First-principles data

[HSE06 on r2SCAN+rVV10 geometries] brookite TiO2 with 1 Al for Ti and 1 Cl for O in 16 formula units, stress-free, lowest-energy arrangement identified (remark: the same calculation in r2SCAN+rVV10 missed its lab check; the rutile cell can't hold a distortion that may lower it; these methods wrongly put other TiO2 phases below rutile; the brookite cell's phonons weren't tested): energy relative to rutile = -28.6 meV per formula unit
[r2SCAN + transition-state theory with a kT/h prefactor] host O atom near the interface of a-HfO2 on a-InGaZn4O7, 0.2 Å into the amorphous HfO2 from interface 1, total charge +1, reaction: O-H → H on another O, sought towards the channel's middle (remark: one path at one site in one model; not checked against measurements): log10 of the zero-point-energy-corrected forward reaction frequency in Hz (s⁻¹) at 125 °C = 9.8, log10 of the zero-point-energy-corrected forward reaction frequency in Hz (s⁻¹) at 400 °C = 11.3, log10(k_rev/s⁻¹) with zero-point energy correction at 125 °C = 10.5, log10(k_rev/s⁻¹) with zero-point energy correction at 400 °C = 11.7
[RPBE//r2SCAN+rVV10] clean Si(001)-2×1, with one C atom just under the site, reaction PH3(g) → PH2* + H* (dissociative adsorption) at the two atoms of one dimer (bare Si and bare Si), 2.36 nm² cell (remark: r2SCAN+rVV10 missed its lab check on barriers; the adsorbed state is at another site): transition-state energy relative to the adsorbed state = 0.69 eV
[RPBE//r2SCAN+rVV10] Si(100)-(2×1), with one Cl on each dimer atom, etch step (*Si)SiCl3 + *Si-Cl → *Si-*Si + SiCl4(g) (SiCl4 leaving, with a neighbour's Cl; once the site has reacted with 2 Cl2), 1.18 nm² cell (remark: r2SCAN+rVV10 missed its lab check on desorption; includes the strain of a crowded layer): overall reaction energy to the desorbed products = -2.95 eV
[HISS] a Zn vacancy with added H near the interface of amorphous Al2O3 on amorphous InGaZn4O7, 2.4 Å into the amorphous InGaZn4O7 from interface 1 (remark: one site in one model; shallow levels aren't counted): stable charge state q at EF = EV (amorphous InGaZn4O7) = 1 e, defect charge state with the Fermi level at the conduction band edge of amorphous InGaZn4O7 = -1 e
[HSE06 (partly with r2SCAN force constants) + T-matrix and Boltzmann transport] GaP, point defect B_{Ga}, neutral defects at 1e20 cm⁻³ (remark: the same calculation in r2SCAN missed its lab check): suppression of the phonon thermal conductivity at 300 K = 44 %, excess thermal resistivity at 300 K = 6.9 m K/kW
[DD-PBE0 on r2SCAN geometries] an extra Al atom in hydrogenated amorphous carbon (a-C:H) with 36% H, charge +1, Fermi level at mid-gap, mean over cells' lowest sites (remark: not checked against measurements; the glass is a bond-switching model; the glass settled further in some cells; charge or spin leaves the guest in some cells; an electronic state is unsure): solution energy relative to a free Al atom = -1.19 eV
[r2SCAN+rVV10] NH on a (2×2)-O overlayer at hcp hollows on Ru(0001), θ_O = 1/4 ML, molecular adsorption, coverage 0.99 nm⁻²: shortest adsorbate–surface N–Ru distance = 1.99 Å, maximum change in N–H bond length upon adsorption = -0.022 Å
[PBEsol] Ca and Zr co-doped wurtzite AlN (8.33% and 8.33% of cation sites, respectively), (0001) film, biaxial strain ε = +2%, one quasi-random cation arrangement in an Al40Ca4Zr4N48 cell (remark: not checked against measurements): unit-cell edge length a = 3.278 Å, cell length c = 4.953 Å
[r2SCAN ΔSCF] monoclinic ZrO2 [No. 14], point defect Te_{O}, charge 0, on the O site with 3 Zr at 2.05 to 2.16 Å, atom: O with 4 Zr at 2.05 to 2.28 Å, 4.4 Å from the defect (remark: such values missed their lab check): O 1s XPS chemical shift vs. the equivalent site in the defect-free crystal = 0.37 eV, O 1s core-level binding energy shift relative to the average over O sites in the perfect crystal = 0.59 eV, initial-state contribution to the O 1s core-level shift relative to the same site in the perfect crystal = 0.34 eV, final-state term of the O 1s CLS (referenced to the equivalent site in the defect-free bulk) = 0.03 eV
[r2SCAN+rVV10] Pca2_1 HfO2 (100) slab in vacuum (6 cation layers), polar axis along c, 2 NH3 adsorbed on each surface per 25 Å² cell (remark: not checked against measurements; it may have no barrier to the lower form; only metastable): percentage change from bulk in the separation of cation layers 1 and 2 (labelled from the surface inwards, mean of upper and lower faces) = 0.5 %, percentage change from bulk in the separation of cation layers 2 and 3 (labelled from the surface inwards, mean of upper and lower faces) = 0.3 %, percentage change from bulk in the separation of cation layers 3 and 4 (labelled from the surface inwards, mean of upper and lower faces) = 0.2 %
[HSE06-D3//r2SCAN+rVV10] WF6 adsorbate on a clean In0.5Ga0.5As(110) substrate, molecular adsorption, coverage 0.69 nm⁻² (remark: the same calculation in r2SCAN+rVV10 missed its lab check; the alloy is an ordered stand-in): adsorption energy E_ads (negative = exothermic) = -0.73 eV
[rev-vdW-DF2//r2SCAN+rVV10] amorphous Al2O3 with 7.2 OH per nm², reaction C5HF6O2* + H2 → Hhfac + H* at a full inhibitor layer of hexafluoroacetylacetone (enol) (bound by Hhfac + OH* → C5HO2F6* + H2O; 2.7 per nm²), 1.11 nm² cell (remark: r2SCAN+rVV10 missed its lab check on layers' densities and losses; one patch of a glass that a learned potential made; the slab has a lower form): energy of the transition state with respect to the separated reactants = 1.66 eV, highest energy barrier from a minimum lying on the path itself = 1.52 eV, E(adsorbed products) − E(separated reactants) = 1.61 eV, reaction energy from the separated reactants to the separated products = 1.93 eV, gaseous product desorption energy = 0.32 eV
[PBEsol with a finer k-mesh on r2SCAN+rVV10 geometries] a shorted capacitor of tetragonal (P4mm) BaTiO3 (001) between SrO-ended SrRuO3(001) electrodes, 21 cation planes thick, ending in TiO2, cubic perovskite SrRuO3 strained to fit the film, abrupt single-domain model (remark: the same calculation in HSE06 missed its lab check; a band edge may be pinned at the Fermi level): electron Schottky barrier height with polarization pointing away from the interface = 0.91 eV, electron SBH at the interface on the head side of the polarization vector = 0.13 eV, p-type Schottky barrier with polarisation pointing away from the interface = 0.90 eV, hole Schottky barrier height with polarization pointing toward the interface = 1.67 eV
[HSE06 ΔSCF on r2SCAN geometries] GaN, F_{N}-F_{N}, charge 0, atom: Ga with 1 F at 1.91 Å, 2 N at 1.95 Å and 1 Ga at 2.45 Å, 1.9 Å from the defect (remark: such values missed their lab check, which had only other elements): Ga 2p binding energy shift with respect to the pristine bulk = -0.23 eV
[LAK on r2SCAN+rVV10 geometries] As-doped 2H-WSe2 (P63/mmc) with 2.08% of Se sites substituted (6.7×10²⁰ cm⁻³), ordered uncharged dopants in a bulk layered crystal, r2SCAN+rVV10-optimized lattice of the undoped material, spin-orbit effects ignored (remark: not checked against measurements): Fermi-surface band velocity as a fraction of the undoped band's, corrected for folding by the dopant superlattice = 0.97, Fermi-surface spectral weight of the unfolded band = 84 %, proportion of the band's wavefunction weight on As sites at E = EF = 3.5 %, replaced-atom character of the undoped band at the Fermi surface = 0.5 %
[r2SCAN+rVV10] polar orthorhombic (Pca21) Hf0.5Zr0.5O2 with Mg on 3.12% of the cation sites and compensating vacancies on 1.56% of the O sites, Zr16Hf15MgO63 SQS (one configuration), (001) film strained biaxially by -3%, collective polarization reversal, anions crossing the cation planes, Pbcm-mediated (remark: this method missed its lab check; real films switch at far lower fields): Ec,int from the path's maximum slope, forward direction = 17.0 MV/cm, Ec (intrinsic, max. path slope, backward) = 17.7 MV/cm
[rev-vdW-DF2] Sb in place of one Al atom 1.1 Å below the Al-terminated Al3Ta(110) surface, Sb relaxes off the site (remark: this method missed its lab check on pure metals): Sb-on-Al defect formation energy E_f (chemical potentials: gas-phase SbH3 − 3/2 H2 for Sb, elemental solid for Al) = -0.61 eV, energy of the impurity at this site relative to the same kind of site 4.0 Å deep (negative means more stable here) = -1.04 eV
[r2SCAN ΔSCF on r2SCAN+rVV10 geometries] amorphous SiO2 with 4.1 F per nm², surface Si atom (bonded to 3 O, and to O of the adsorbate; 3.4 Å below the adsorbate-free surface's top heavy atom) beside reacted MeCHO (inserted into a surface Si-O bond), coverage 0.69 per nm² (remark: its lab check passed, but had no case like this; one small patch, and a learned potential made the glass; the surface is metastable, as it has a lower form; other products may be lower): Si 2p3/2 XPS peak position on a binding-energy scale zeroed at the adsorbate-free surface's vacuum level and calibrated with one measured line = 109.16 eV, Si 2p3/2 BE shift from the substrate signal = -0.35 eV, Si 2p3/2 CLS in the initial-state approximation, relative to the substrate peak = -0.29 eV, screening component of the substrate-referenced silicon 2p3/2 binding-energy shift = -0.06 eV
[r2SCAN-D4//ωB97X-D3(BJ)] gas-phase formation of RhHF5 and AlH2F from RhF6 and AlH3 via ligand exchange (remark: not checked against measurements; a species has a lower, rearranged form): reaction enthalpy ΔHr (298 K) = -208.2 kJ/mol
[PBEsol] cubic Mo [No. 229], under uniaxial strain perpendicular to (100), in-plane lattice parameters fixed (remark: past the first instability in r2SCAN): true tensile stress σ at ε = 12% = 39.1 GPa, true tensile stress σ at ε = 15% = 43.3 GPa, true tensile stress σ at ε = 18% = 45.4 GPa, true tensile stress σ at ε = 21% = 46.2 GPa, true tensile stress σ at ε = 24% = 46.5 GPa, true tensile stress σ at ε = 27% = 46.5 GPa
[scalar-relativistic LDA] an isolated pair of neutral Nb and Lu atoms, lowest electronic state found, relative to the separate atoms (remark: not checked against measurements): pair potential V(r) at r = 0.8 Å = 573.4 eV, pair potential V(r) at r = 0.9 Å = 342.7 eV, pair potential V(r) at r = 1 Å = 206.3 eV, pair potential V(r) at r = 1.1 Å = 125.7 eV, pair potential V(r) at r = 1.2 Å = 77.42 eV, pair potential V(r) at r = 1.3 Å = 47.66 eV
[r2SCAN+rVV10] a single Ti adatom on monolayer MoS2 (remark: this method missed its lab check on barriers; the adatom is metastable, as it's lower once it enters or rearranges the surface; it may sink or react before it hops; functionals disagree on its spin): Ea for hopping along the fast-diffusion direction = 0.457 eV
[HSE06] interstitial H near the interface of nitrided SiO2 on the polar faces of 4H-SiC, 1.0 Å into the amorphous SiO2 from interface 2, the C face, (000-1), of 4H-SiC against nitrided SiO2, bonded to 1 O at charge +1, bonded to 1 O at charge -1 (remark: one site in one model; the H stays a proton, with its electrons on the stack's own atoms): total spin magnetisation in charge state -1 = 0.00 μ_B, H–O bond length, the shortest bond of the H atom, in charge state -1 = 1.031 Å, net atomic charge on the H atom from IAO population analysis, charge state -1 = 0.35 e
[PBEsol on HSE06 geometries] Ge, V_{Ge}-V_{Ge}, at the measured lattice, charge -3, spin 1/2, about C1 symmetry, nucleus: Ge with 3 Ge at 2.49 to 2.52 Å, with the most spin (remark: probably depends on the cell's size; sensitive to the k-mesh): net spin within the atom's Voronoi cell = 0.078 electrons
[RPBE//r2SCAN+rVV10] ZnF2(110) slab, reaction Zn(CO)2* + 2 F* → Zn vacancy + ZnF2(CO)2(g) at a top Zn atom (originally bonded to 5 F), 1.65 nm² surface cell (remark: not checked against measurements; a state may be metastable): energy cost of releasing the etch product from the surface into the gas phase = 1.02 eV
[ωB97M-V without VV10//ωB97X-D3(BJ)] gaseous SnMe3(NSi2H6), name: (disilylamido)trimethyltin (remark: not checked against measurements): mean electronic polarisability at zero frequency = 20.2 Å³
[TASK on r2SCAN geometries] Ga-doped 4H-SiC (P6₃mc, 1.3×10²¹ cm⁻³, 2.78% of C sites substituted), neutral dopant in a periodic supercell, hexagonal site with 4 Si neighbors, undoped r2SCAN lattice parameters, 3m site symmetry, without SOC (remark: not checked against measurements; another form is close in energy, and other methods may prefer it; the valence band edge is ill-defined): calculated mean energy of the majority-spin Ga p level in the gap (above the valence band edge) = 0.76 eV, calculated bottom of the majority-spin Ga p level in the gap (above the valence band edge) = 0.16 eV, calculated top of the majority-spin Ga p level in the gap (above the valence band edge) = 1.37 eV, in-gap Ga p-level filling (majority spin) = 99 %, share on Ga of the majority-spin Ga p level in the gap = 31 %
[harmonic transition-state theory on rev-vdW-DF2] the reaction MoI4* → MoI3* + I* on Si-terminated Mo3Si(110) (remark: this method missed its lab check on barriers; it probably has a faster way to split): log10 of the forward rate constant in s⁻¹ at 200 °C = 9.9, log10 of the forward rate constant in s⁻¹ at 300 °C = 10.4, log10 of the forward rate constant in s⁻¹ at 400 °C = 10.8, log10 kb (s⁻¹ per site, unit coverages) at 300 °C = 2.1, log10 of the reaction probability per incident gas molecule at 300 °C = 0.0
[rev-vdW-DF2] atomic Cl adsorbed on Al-terminated θ-CuAl2(001) precovered with 8.2 Cl per nm², surface cell area 1.46 nm² (remark: the surface itself rearranges): shortest Cl-Al distance (adsorbate Cl, surface Al) = 2.27 Å
[ωB97M-V/SMD//B3LYP-D4] intermediate in the aqueous oxidation of the Si-H bond of Si(SiH3)(PH2)(OH)-H (a cluster model of silicon with phosphorus) by peracetic acid, 3 further explicit waters, etchant at 1 mol/L, multistep oxidation; at this point: adduct: Si(central)–H(leaving) Wiberg index = 0.84, IAO charge on the central Si atom = 0.93 e, IAO atomic charge on the departing H atom = -0.19 e
[PBEsol] cubic RuAl [No. 221], [010]-oriented step edge on the aluminum-terminated (100) face, unreconstructed single-layer step, vicinal (201) surface, terrace width 6.0 Å, most stable edge termination in PBEsol at mid-range chemical potentials, lowest-coordinated atom 6-fold Al, excess of 0.5 Al atoms per period relative to bulk plus terraces, for the 12-fold coordinated Ru atom (cutoff 3.09 Å): outward relaxation perpendicular to the vicinal surface relative to the bulk-terminated position = 0.10 Å, average change from bulk in the lengths of bonds to neighboring atoms = -0.4 %, occupied d-band center relative to the Fermi level = -2.48 eV